Simulation summary

Compound  Space group  Theory  Shear modulus G [GPa]  Elastic modulus [GPa]
triclinic BaCa<sub>11</sub>(O<sub>2</sub>)<sub>6</sub>F<sub>12</sub>  P1, No. 1  r2SCAN  39  102
CsBiHgSe3  Cmcm  r²SCAN+rVV10  15  38
rhombohedral Hg<sub>2</sub>TeSe  R3m, No. 160  r²SCAN+rVV10  12  33
hexagonal Zr<sub>5</sub>Rh<sub>3</sub>  P6<sub>3</sub>/mcm, No. 193  r2SCAN  34  94